First-principles data

SrCmVO4 (space group Aem2) by r²SCAN+U -> sizes of spin moments (with spin-orbit coupling, Cm) 6.13 μB, sizes of spin moments (with spin-orbit coupling, V) 1.46 μB, net spin moment (with spin-orbit coupling) 4.83 μB per formula unit
Ni2CoPdTe6 (space group No. 146) by r²SCAN -> sizes of spin moments (with spin-orbit coupling, Co) 0.69 μB
HfRh2Pt8 (space group No. 12) by r²SCAN -> sizes of spin moments (with spin-orbit coupling, Rh) 0.45 μB, sizes of spin moments (with spin-orbit coupling, Pt) 0.11 μB, net spin moment (with spin-orbit coupling) 1.65 μB per formula unit
CaAmO(BO3) (space group No. 62) by r²SCAN -> sizes of spin moments (with spin-orbit coupling, Am) 5.17 μB, net spin moment (with spin-orbit coupling) 5.84 μB per formula unit